DFT results

The band of the torsion of OH bonded to Ge (2 modes per cell) on OH/H-terminated Ge(100)-(2×1) (one of each per dimer, all OH on the same side of the dimer row) (1.3 nm² supercell) was studied in rev-vdW-DF2 (remark: not checked against measurements), where its infrared intensity (per cell, field normal to the surface) equals 14 km/mol.
Within ωB97M(2) with measured sublimation enthalpies, the reaction Ni(CH2CHCH2)Cp(g) + 8 NH3(g) → Ni(s) + 8 HCN(g) + 13 H2(g) (remark: the same calculation in ωB97M-V missed its lab check) is found to have a reaction enthalpy at 298 K of 13.96 eV.
Within LAK on r2SCAN geometries, the nearest metal to an H on metal at an O vacancy holding one H (charge -1; with two electrons trapped on metals) in amorphous In-Ga-Zn oxide (In:Ga:Zn = 3:1:1) (remark: such values missed their lab check, which had only other elements; a learned potential made the glass; most sites may ionize in a larger cell; some sites include a lasting rearrangement of the glass; most sites are probably less stable than at charge +1) is found to have a size of the quadrupole coupling C_Q of ¹¹⁵In (mean over 11 sites where that is In) of 284 MHz, a size of the quadrupole coupling C_Q of ¹¹⁵In (lowest of 11 sites where that is In) of 153 MHz, a size of the quadrupole coupling C_Q of ¹¹⁵In (highest of 11 sites where that is In) of 433 MHz, a scatter (1σ) of the size of the quadrupole coupling C_Q of ¹¹⁵In (over 11 sites where that is In) of 75 MHz, a size of the quadrupole coupling C_Q of ¹¹⁵In (mean over the 4 sites where it's bonded to 4 O and 1 H) of 336 MHz and a size of the quadrupole coupling C_Q of ¹¹⁵In (mean over the 6 sites where it's bonded to 5 O and 1 H) of 250 MHz.
Within TASK, the N_Si–H complex near the Si(001)/HfO$_2$ interface (1.8 Å into the silicon from its upper (001) interface with HfO$_2$ (interface 1)) (remark: one site in one model; shallow levels aren't counted; includes a wider rearrangement of the stack; its depth differs with its charge) is found to have a stable charge across the gap of Si of 0.00 e.
The H–Mg complex (H$_{\mathrm{i}}$–Mg$_{\mathrm{Ga}}$) in zinc-blende GaP (charge -1, spin 1/2, about Cs symmetry, nucleus: Ga with 4 P at 2.37 to 2.49 Å, with the most spin) was studied in PBEsol on HSE06 geometries (remark: this charge is never the stable one; the isotropic part lacks core polarization), where its isotropic ⁶⁹Ga hyperfine coupling a equals 1300 MHz and its axial ⁶⁹Ga hyperfine coupling b (A∥ = a + 2b) equals 37.6 MHz.
a shorted capacitor of wurtzite AlN (0001) between Pt(111) electrodes (8 cation planes thick, fcc Pt strained to fit the film, abrupt single-domain model, with 1/3 N removed for each outermost cation at its top interface, at the bottom electrode) was studied in LDA on r2SCAN+rVV10 geometries (remark: the same calculation in r2SCAN+rVV10 missed its lab check; an electrode reconstructed; includes any change in the interface's bonding), where its change in the electron barrier on polarization switching (pointing away from the electrode minus toward it) equals 0.04 eV.
The reaction P-O + CH3OH → P-OCH3 + H-O of one molecule with one P-O bond in phosphosilicate glass with one P to eight Si (modelled as Si32P4O74) (at one 1.56 Å bond picked as typical, with the attacked P bonded to 4 O, and the leaving O to 1 P and 1 Si at an angle of 144° to the bond, with the molecule beside it, before it reacts) was studied in r2SCAN+rVV10 (remark: the glass is a bond-switching model), where its distance from the attacked P to the leaving O equals 1.55 Å, its distance from the attacked P to the molecule's O equals 3.69 Å, its distance from the molecule's O to the transferred H equals 0.98 Å and its distance from the leaving O to the transferred H equals 4.19 Å.
Within r2SCAN+rVV10, Ru_3 on NH-terminated TiN(111), NH filling every site of the next N layer (prior to any reaction with the substrate) (remark: this method missed its lab check; a much lower form counts as reacted only by a slightly stretched bond; rests on an intact structure that is metastable against reacting with the surface; an idealized termination; the flat form isn't level) is found to have an energy of the heaped or upright form less the flat-lying form of -0.70 eV.